Computed values

Formula	Space group	Case	measured	Functional	Result
orthorhombic AlScCa2S5	Cmc21, No. 36	at 600 K	-	r2SCAN	κph 1.2 W/(m·K); phonon thermal conductivity of the isotopically pure crystal 1.2 W/(m·K); lattice thermal conductivity of a polycrystal with 100 nm grains 1.1 W/(m·K); lattice thermal diffusivity 0.61 mm²/s; ρc_v 1.91 MJ/(m³ K); Cv-weighted anharmonic phonon linewidth as % of frequency 4.9
monoclinic MnCu2GeTe2S2	C2, No. 5	at 300 K	-	r2SCAN	κL along a 4.7 W/(m·K); κ_lat (b axis) 4.7 W/(m·K); lattice part of the thermal conductivity along c 4.8 W/(m·K)
monazite-type CaSO4	-	at 300 K	CaSO4 (anhydrite, Cmcm): thermal conductivity 5.15 W/(m K) (273 K)	r2SCAN	κph 1.9 W/(m·K); phonon thermal conductivity of the isotopically pure crystal 1.9 W/(m·K); lattice thermal conductivity of a polycrystal with 100 nm grains 1.7 W/(m·K); lattice thermal diffusivity 0.82 mm²/s; ρc_v 2.30 MJ/(m³ K); Cv-weighted anharmonic phonon linewidth as % of frequency 3.0
trigonal ordered CdTe0.5Se0.5	P3m1, No. 156	at 300 K	-	r2SCAN+rVV10	κph 3.4 W/(m·K); phonon thermal conductivity of the isotopically pure crystal 3.5 W/(m·K); lattice thermal conductivity of a polycrystal with 100 nm grains 1.9 W/(m·K); lattice thermal diffusivity 2.7 mm²/s; ρc_v 1.28 MJ/(m³ K); Cv-weighted anharmonic phonon linewidth as % of frequency 3.4